Calculated properties

NaInO2 (R-3m), (10-11) surface, ending in half a plane of Na over O
functional: r²SCAN
outward relaxation of surface Na atoms relative to the slab center: -0.09 Å

RuNb3S6 (P6322), (0001) surface, ending in half a plane of Ru over 3 S
functional: r²SCAN
outward relaxation of surface Ru atoms relative to the slab center: -0.19 Å

As2BaPd(110) slab (Cmcm, No. 63), terminated by Ba over As
functional: r²SCAN
outward relaxation of surface Ba atoms relative to the slab center: -0.17 Å

BaFMnP(101) slab (P4/nmm, No. 129), terminated by P over MnF
functional: r²SCAN
outward relaxation of surface P atoms relative to the slab center: -0.18 Å

LaCoGe3 (I4mm), (100) surface, ending in LaCoGe3 over LaCoGe3
functional: r²SCAN
outward relaxation of surface La atoms relative to the slab center: -0.11 Å
outward relaxation of surface Co atoms relative to the slab center: -0.22 Å
outward relaxation of surface Ge atoms relative to the slab center: 0.07 Å

Bi5SeY6(010) slab (C2/m, No. 12), terminated by Y2Bi2 over Y2BiSe
functional: r²SCAN+rVV10
outward relaxation of surface Y atoms relative to the slab center: -0.28 Å
outward relaxation of surface Bi atoms relative to the slab center: 0.23 Å

Hg3Sr(0001) slab (P6_3/mmc, No. 194), terminated by Hg3Sr over Hg3Sr
functional: r²SCAN
outward relaxation of surface Sr atoms relative to the slab center: -0.06 Å
outward relaxation of surface Hg atoms relative to the slab center: 0.19 Å

Nb2O9Sr4(0001) slab (P6_3/m, No. 176), terminated by a half layer of Sr over 3 O
functional: r²SCAN
outward relaxation of surface Sr atoms relative to the slab center: -0.29 Å

N5Y4Zr(001) slab (I4/m, No. 87), terminated by N5Y4Zr over N5Y4Zr
functional: r²SCAN
outward relaxation of surface Zr atoms relative to the slab center: -0.23 Å
outward relaxation of surface Y atoms relative to the slab center: -0.04 Å

Dy2NiSn6(110) slab (Cmmm, No. 65), terminated by Sn over Dy
functional: r²SCAN
outward relaxation of surface Sn atoms relative to the slab center: -0.06 Å

BCuS2(10-1) slab (P2_1, No. 4), terminated by B over S
functional: r²SCAN
outward relaxation of surface B atoms relative to the slab center: -0.35 Å

Ni4O5Zn(105) slab (Immm, No. 71), terminated by Ni4O5Zn over Ni4O5Zn
functional: r²SCAN+U
outward relaxation of surface O atoms relative to the slab center: -0.01 Å
outward relaxation of surface Ni atoms relative to the slab center: -0.04 Å
outward relaxation of surface Zn atoms relative to the slab center: -0.01 Å

Al3Dy(0001) slab (R-3m, No. 166), terminated by Dy over 3 Al
functional: r²SCAN
outward relaxation of surface Dy atoms relative to the slab center: 0.01 Å

PaPt5 (F-43m), (100) surface, ending in half a plane of Pt over 2 Pt
functional: r²SCAN
outward relaxation of surface Pt atoms relative to the slab center: -0.40 Å

H10Mn3N4O2S8Sb4(001) slab (P-1, No. 2), terminated by Sb over S, S, Sb and S
functional: r²SCAN+rVV10
outward relaxation of surface Sb atoms relative to the slab center: -0.18 Å

SrRu2O8 (R-3), (01-12) surface, ending in O over O, Ru, O, O and Sr
functional: r²SCAN
outward relaxation of surface O atoms relative to the slab center: -0.25 Å

Ti2Rh6B (Fm-3m), (111) surface, ending in TiRh3 over B
functional: r²SCAN
outward relaxation of surface Ti atoms relative to the slab center: -0.17 Å
outward relaxation of surface Rh atoms relative to the slab center: -0.05 Å

colusite Cu13Ge3MoS16(110) slab, terminated by a half layer of Cu3GeS4 over Cu3GeS4 and Cu4MoS4
functional: r²SCAN
outward relaxation of surface Ge atoms relative to the slab center: -0.45 Å

FeGeMn(10-11) slab (P-3m1, No. 164), terminated by a half layer of Mn over Fe
functional: r²SCAN
outward relaxation of surface Mn atoms relative to the slab center: -0.63 Å

Mg5Rh2(10-11) slab (P6_3/mmc, No. 194), terminated by a half layer of Mg over Mg and 2 Rh
functional: r²SCAN
outward relaxation of surface Mg atoms relative to the slab center: 0.18 Å

AgVOF4 (P21/c), (100) surface, ending in F (out of VF) over 2 F, V (out of VF) and AgO
functional: r²SCAN
outward relaxation of surface F atoms relative to the slab center: -0.10 Å

LaIr2 (Fd-3m), (100) surface, ending in half a plane of Ir over La
functional: r²SCAN
outward relaxation of surface Ir atoms relative to the slab center: -0.27 Å

BeMgS2(101) slab (I-42d, No. 122), terminated by a half layer of S over Mg
functional: r²SCAN
outward relaxation of surface S atoms relative to the slab center: 0.16 Å

LaSnO (P4/nmm), (101) surface, ending in Sn over O
functional: r²SCAN
outward relaxation of surface Sn atoms relative to the slab center: -0.58 Å

BaBiCu(10-10) slab (P6_3/mmc, No. 194), terminated by Cu (out of CuBi) over Bi (out of CuBi) and 2 Ba
functional: r²SCAN+rVV10
outward relaxation of surface Cu atoms relative to the slab center: -0.47 Å

In6ScY5(011) slab (Immm, No. 71), terminated by a half layer of Y over In, Y and In
functional: r²SCAN
outward relaxation of surface Y atoms relative to the slab center: -0.38 Å

SrCa15 (P4/mmm), (114) surface, ending in SrCa15 over SrCa15
functional: r²SCAN
outward relaxation of surface Ca atoms relative to the slab center: -0.08 Å
outward relaxation of surface Sr atoms relative to the slab center: 0.13 Å

P2Pa(100) slab (P4/nmm, No. 129), terminated by P2Pa over P2Pa
functional: r²SCAN
outward relaxation of surface Pa atoms relative to the slab center: -0.25 Å
outward relaxation of surface P atoms relative to the slab center: 0.05 Å

BaRbS4Ta(001) slab (Pnma, No. 62), terminated by Ba over 2 S
functional: r²SCAN+rVV10
outward relaxation of surface Ba atoms relative to the slab center: -0.28 Å

As2K2Pd(010) slab (Cmcm, No. 63), terminated by K over 2 As
functional: r²SCAN+rVV10
outward relaxation of surface K atoms relative to the slab center: -0.05 Å

double perovskite La2LiO6Sb(010) slab, terminated by O over O and La
functional: r²SCAN
outward relaxation of surface O atoms relative to the slab center: -0.26 Å

GeNiO3(01-12) slab (R-3, No. 148), terminated by O over O and NiGe
functional: r²SCAN+U
outward relaxation of surface O atoms relative to the slab center: -0.02 Å